Calculated properties

bcc sodium(111) surface, film thickness 14.5 Å | HSE06 (remark: doubtful: the k-mesh, or the interpolation on it, may be too coarse) | WF: 2.63 eV [measured: Na (bcc, Im-3m): work function 2.75 eV]
6H-BaRuO3 (P63/mmc), Sn substituting for Ru (site 2 of 2), 1 in 6 | PBEsol | ΔE$_{sub}$: -1.11 eV
wurtzite-stannite Cu2HgGeS4 (Pmn21), Br substituting for S (site 2 of 3), 1 in 16 | PBEsol | theoretical energy gap between occupied and unoccupied states: 0.000 eV
LaFe$_{2}$PN (Cmcm, orthorhombic), Se replacing P, site fraction 1/6 | PBEsol (remark: doubtful) | length of lattice vector a: 3.747 angstrom | lattice parameter b: 10.56 angstrom | lattice constant c: 6.751 angstrom | ⟨d⟩ from the doped site to its 6 NNs: 2.435 angstrom | change in cell volume per atom: 2.148 %
Hf$_{2}$ZrTiS$_{8}$ (P3m1, trigonal) | SCAN+rVV10 | theoretical largest eigenvalue gap in the neighborhood of the Fermi level: 0.698 eV | theoretical energy gap between occupied and unoccupied states: 0.698 eV
CdSrCa3O5 (Cm) | SevenNet-l3i5 (machine-learned potential) | polycrystalline shear wave velocity: 3.540 km/s | Debye temperature (elastic): 477.6 K
Hf$_{4}$Ru$_{3}$Ir(100) surface (I4/mmm, tetragonal), film thickness 9.1 Å | HSE06 (remark: doubtful: it includes the strain energy of another functional's geometry) | surface energy γ: 2.21 J/m2
Hf$_{3}$RhCo$_{2}$(101) surface (P4/mmm, tetragonal), film thickness 11.9 Å | r2SCAN | surface energy γ: 2.39 J/m2
θ-Al2O3 (C2/m), Ge substituting for Al (6-fold site), 1 in 12 | PBEsol | net spin magnetic moment per cell: 0.958 μB | maximum site-projected spin moment: 0.338 μB
La$_{2}$ZnRhO$_{6}$ (P2$_{1}$/c, monoclinic) | HSE06 | net magnetic moment μ: 0.10 Bohr magnetons per atom
SmSeO$_{3}$Cl (Pnma, orthorhombic) | HLE17 | maximum site-projected spin moment: 5.100 μB
PdNi$_{3}$(10$\bar{1}$0) surface (R$\bar{3}$m, rhombohedral), film thickness 5.2 Å | SOGGA | D(E) averaged from about 0.2 eV below to about 0.2 eV above E$_{F}$: 1.768 states/eV per atom | spin polarization near the Fermi level: -76.47 % | maximum site-projected spin moment: 0.832 μB